Calculated properties

NbOF3 (Imm2)
functional: r2SCAN+rVV10
ρ_calc: 4.30 g/cc
energy of cohesion: 5.67 eV/atom

monoclinic Li5Fe2Al3O10 (C2/m, monoclinic)
functional: r2SCAN+U
ρ_calc: 3.80 g/cc
decomposition energy (negative if stable): 27 meV/atom

orthorhombic calcium sulfate (Cmcm, orthorhombic)
functional: DFT (r2SCAN)
ρ_calc: 2.73 g/cc
decomposition energy (negative if stable): 40 meV/atom
energy of cohesion: 5.09 eV/atom
experiment: density 3 g/cm³ (298 K), cohesive energy 2887.8 kJ/mol (298 K, standard enthalpy of atomisation)

rhombohedral NbBe3 (R-3m, rhombohedral)
functional: DFT (r2SCAN)
ρ_calc: 4.74 g/cc
decomposition energy (negative if stable): -47 meV/atom
energy of cohesion: 4.72 eV/atom
DOS at the Fermi level: 0.29 per eV per atom
experiment: density 4.726 g/cm³ (X-ray density)

tetragonal beryllium hydride (I-4m2, tetragonal)
functional: DFT (r2SCAN)
ρ_calc: 0.71 g/cc
energy of cohesion: 2.90 eV/atom
experiment: BeH2 (amorphous): density 0.65 g/cm³ (298 K)

cubic LiNi2Sn (Pm-3m, cubic)
functional: DFT (r2SCAN)
ρ_calc: 7.53 g/cc
decomposition energy (negative if stable): 210 meV/atom
energy of cohesion: 3.57 eV/atom
DOS at the Fermi level: 0.59 per eV per atom

monoclinic Hg2P2Se6 (C2/c, monoclinic)
functional: DFT (r2SCAN)
ρ_calc: 5.77 g/cc
decomposition energy (negative if stable): -27 meV/atom
energy of cohesion: 2.48 eV/atom
experiment: density 6.05 g/cm³ (monoclinic, directly measured, not X-ray)

trigonal TaIn8S (P-3m1, trigonal)
functional: r2SCAN+rVV10
ρ_calc: 7.76 g/cc
energy of cohesion: 3.44 eV/atom
DOS at the Fermi level: 0.42 per eV per atom

triclinic PHI2 (P-1, triclinic)
functional: optB86b-vdW
ρ_calc: 4.34 g/cc
decomposition energy (negative if stable): 18 meV/atom

cubic Ac2CrH6 (Fm-3m, cubic)
functional: DFT (r2SCAN)
ρ_calc: 7.48 g/cc
energy of cohesion: 3.17 eV/atom
DOS at the Fermi level: 0.097 per eV per atom

orthorhombic K2Cu2SnSe4 (Ibam, orthorhombic)
functional: DFT-PBE
ρ_calc: 4.38 g/cc
decomposition energy (negative if stable): 22 meV/atom
energy of cohesion: 3.12 eV/atom

tetragonal MnIF7 (P4/nmm, tetragonal)
functional: DFT (r2SCAN)
ρ_calc: 4.07 g/cc
energy of cohesion: 3.18 eV/atom

monoclinic manganese metasilicate (Cc, monoclinic)
functional: DFT (r2SCAN)
ρ_calc: 3.13 g/cc
decomposition energy (negative if stable): 67 meV/atom
energy of cohesion: 5.82 eV/atom
experiment: MnSiO3 (P-1): density 3.72 g/cm³ (298 K)

FeZrF6 (Fm-3m)
functional: DFT (r2SCAN)
ρ_calc: 3.22 g/cc
decomposition energy (negative if stable): 27 meV/atom
energy of cohesion: 5.34 eV/atom

Pu2Tc3Ru3B4 (P6/mmm)
functional: DFT-PBE
ρ_calc: 11.67 g/cc
decomposition energy (negative if stable): 62 meV/atom
energy of cohesion: 6.36 eV/atom
DOS at the Fermi level: 1.16 per eV per atom

pilsenite (Bi4Te3)
functional: DFT-PBE
ρ_calc: 8.09 g/cc
decomposition energy (negative if stable): -8 meV/atom
energy of cohesion: 2.66 eV/atom
DOS at the Fermi level: 0.03 per eV per atom
experiment: density 8.45 g/cm³ (pilsenite)

orthorhombic FeAl3O6 (Pna2_1, orthorhombic)
functional: r2SCAN+U
ρ_calc: 4.09 g/cc
decomposition energy (negative if stable): 34 meV/atom

tetragonal K2NiMnCl6 (P4/m, tetragonal)
functional: r2SCAN+U
ρ_calc: 2.85 g/cc
decomposition energy (negative if stable): 23 meV/atom

bct5 silicon
functional: DFT (r2SCAN)
ρ_calc: 2.67 g/cc
decomposition energy (negative if stable): 366 meV/atom
energy of cohesion: 4.30 eV/atom
DOS at the Fermi level: 0.30 per eV per atom
experiment: Si (Fd-3m): cohesive energy 4.63 eV per atom (experimental); Si (diamond, Fd-3m): density 2.329 g/cm³ (300 K)

RbIBr2 (Pnma)
functional: r2SCAN+rVV10
ρ_calc: 4.28 g/cc
decomposition energy (negative if stable): -54 meV/atom
energy of cohesion: 2.40 eV/atom
experiment: density 3.84 g/cm³ (orthorhombic)

tetragonal Ni3PdS4 (P4_2/m, tetragonal)
functional: DFT-PBE
ρ_calc: 5.54 g/cc
decomposition energy (negative if stable): 89 meV/atom
energy of cohesion: 4.07 eV/atom
DOS at the Fermi level: 0.19 per eV per atom

orthorhombic Th2PaIr3Pd2 (Cmcm, orthorhombic)
functional: DFT-PBE
ρ_calc: 14.83 g/cc
decomposition energy (negative if stable): 29 meV/atom
energy of cohesion: 7.03 eV/atom
DOS at the Fermi level: 0.54 per eV per atom

tetragonal Sc2CO (I4_1/amd, tetragonal)
functional: DFT (r2SCAN)
ρ_calc: 4.12 g/cc
decomposition energy (negative if stable): -78 meV/atom
energy of cohesion: 6.77 eV/atom
DOS at the Fermi level: 0.03 per eV per atom

Hf2TiN4 (R3m)
functional: DFT (r2SCAN)
ρ_calc: 8.75 g/cc
decomposition energy (negative if stable): 74 meV/atom
energy of cohesion: 6.96 eV/atom